| Crystal | Symmetry | Case | Method | Remark | Result |
|---|---|---|---|---|---|
| tetragonal Cu2InAlS4 | I-4, no. 82 | (110) slab, CuInS2-terminated, with S beneath, from the bulk band edges | r2SCAN meta-GGA | - | ionization potential (IP) 5.3 eV |
| sapphire (Al2O3) | - | defect pair of N incorporated on the O sublattice and C incorporated on the Al sublattice (N_O–C_Al) | HSE06 hybrid DFT | C_Al–N_O(-4) has rearranged away from the named sites; C_Al–N_O(-4) may not be converged; the host may rearrange around C_Al–N_O(-4); the host may rearrange around C_Al(-3) | complex binding energy for C_Al^3- + N_O^1- ⇌ (C_Al-N_O)^4- (positive if bound) -0.43 eV |